## hydroxylated anatase TiO$_2$(001) surface (4.7 terminal OH/nm²), surface Ti atom (bonded to 5 O, and to O of the adsorbate; 1.6 Å below the adsorbate-free surface's top heavy atom) beside intact adsorbed acetylacetone (enol), adsorbate coverage of 0.78 per nm²
r²SCAN+rVV10 results
remark: the real surface's full reconstruction is left out
shortest bond length Ti-O: 1.81 Å
longest bond length Ti-O: 1.99 Å
bond length Ti-O (to the adsorbate): 2.22 Å

## glassy Ga$_2$O$_3$, O atom (bonded to 3 Ga; 3.25 Å from the defect) at an O vacancy (charge +2; the missing O was bonded to 3 Ga; nearest metals Ga at 1.6 Å, Ga at 2.5 Å, Ga at 2.7 Å, Ga at 3.2 Å and Ga at 3.3 Å)
r²SCAN results
remark: not checked against measurements; a learned potential made the glass; without the cell's charged background, about 0.2 eV higher per unit of positive charge; with the core hole its sign may differ
initial-state O 1s binding-energy shift (relative to its element's mean in the defect-free film): -0.12 eV
initial-state O 1s binding-energy shift (relative to the same atom without the defect): -0.32 eV

## Ni$_2$Si (space group Pnma, no. 62), B diffusing interstitially, along [010], the fastest diffusion direction, p(B$_2$H$_6$) = p(H$_2$) = 1 bar, assuming a dilute solution and no compound formation
PBEsol + harmonic transition-state theory on rescaled r²SCAN geometries and vibrations results
remark: not checked against measurements; reaching this path from the most stable site may cost more
log10 of the permeability in atoms/(m s) (100 °C): -6.4
log10 of the permeability in atoms/(m s) (400 °C): 8.6
log10 of the permeability in atoms/(m s) (800 °C): 15.6

## added Mo atom in a-SrTiO$_3$, q = +4, cell-to-cell mean
r²SCAN results
remark: a learned potential made the glass; a saddle is unconfirmed
Bader charge of Mo (at the transition state of migration): 2.17 e
net spin moment (at the transition state of migration): 2 μB
distance from Mo to its nearest atom (at the transition state of migration): 1.85 Å
strain energy of the glass (at the transition state of migration): 13.16 eV

## Cu$_2$O (space group Pn$\bar{3}$m, no. 224), Zn-on-Cu substitution, spin magnetic moments of 0 and 1 μB in charge states +1 and 0, respectively
HSE results
remark: such barriers missed their lab check, and real ones can be far lower
classical capture barrier from the configuration-coordinate curves (hole capture at charge 0): 2.44 eV
Marcus capture barrier (hole capture at charge 0): 0.84 eV

## α-Al2O3 (space group R-3c), C on Al's site next to La on Al's site, charge +2, spin 1/2, about C1 symmetry, nucleus: La with 11 O at 2.14 to 3.05 Å, part of the defect, 2.14 Å from the atom with the most spin
PBEsol on HSE06 geometries results
remark: the isotropic part lacks core polarization
isotropic ¹³⁹La hyperfine coupling a: 22.2 MHz
axial ¹³⁹La hyperfine coupling b (A∥ = a + 2b): 82.4 MHz

## CHf (space group Fm$\bar{3}$m, no. 225), vacancy-mediated In diffusion, substituting for C, as a complex with a vacant C site
PBEsol on r²SCAN geometries results
remark: not checked against measurements; activation energies built on it missed their lab check
migration barrier (in all three dimensions): 3.56 eV
top of the highest hop in which the guest moves (above the lowest guest-vacancy pair): 2.39 eV

## low-density a-InGaZnO$_4$ model with ρ = 4.75 g·cm⁻³, In atom (bonded to 5 O; 3.94 Å from the defect) at interstitial H (charge -1; as a hydroxyl; nearest metals In at 2.5 Å, Zn at 2.7 Å, Zn at 2.7 Å, In at 3.6 Å and Ga at 3.6 Å)
LAK on r²SCAN geometries results
remark: such values missed their lab check, which had only other elements; a learned potential made the glass; metals trap two of the electrons, and in HSE06 such forms are almost never as stable as charge +1
quadrupole coupling C_Q of ¹¹⁵In: 94 MHz